First-principles data

formula; space group; system; functional; formation enthalpy [eV/atom]; measured
TlSO2Cl; P21; -; hybrid DFT (HSE06); -1.01; -
Br3CdCu; Cc, #9; -; r2SCAN+rVV10; -0.70; -
NaF2; P21/m; -; r2SCAN+rVV10; -2.00; -
Fe3Mg3O8; C2/m, #12; -; r2SCAN+U; -2.19; -
marcasite-type osmium ditelluride; -; -; r2SCAN+rVV10; -0.15; -
B4Co3Fe; Pmm2, #25; -; DFT (r2SCAN); -0.25; -
CsO6Pb3; C2/m, #12; -; DFT (r2SCAN); -1.09; -
BH3K; R-3m, #166; -; DFT (r2SCAN); -0.42; -
NbNiB; Cmcm; -; DFT-PBE; -0.59; -
AlHfV; R-3m, #166; treated as non-magnetic; DFT (r2SCAN); -0.29; -
Ba5BiNi5; P-6m2, #187; -; DFT (r2SCAN); -0.15; -
F3ITi; Cmcm, #63; -; r2SCAN+D4; -2.89; -
Pb2CdWO6; Pc; -; DFT (r2SCAN); -1.75; -
IrPb2; I4/mmm, #139; -; DFT-PBE; 0.24; -
F7KLu2; Cmmm, #65; -; DFT (r2SCAN); -4.12; -
gamma′-Fe4N; Pm-3m; -; DFT-PBE; -0.03; formation enthalpy = -2.5 kcal/mol (298 K)
Tl2CuF4; P21/c; -; r2SCAN+rVV10; -1.89; -
Ba2CrFeO8; I-4, #82; -; r2SCAN+U; -2.08; -
NaLuF4; P4/mmm; -; DFT (r2SCAN); -3.93; -
Cl4LiNa3; Pm-3m, #221; -; DFT (r2SCAN); -2.07; -
AuCl2Li; P2/c, #13; -; DFT (r2SCAN); -1.17; -
BiN2Th2; I4/mmm, #139; -; DFT (r2SCAN); -1.73; -
Cu4RbSe3; P4/mmm, #123; -; DFT (r2SCAN); -0.46; -
Fe3NSc; P4/mmm, #123; -; DFT (r2SCAN); -0.64; -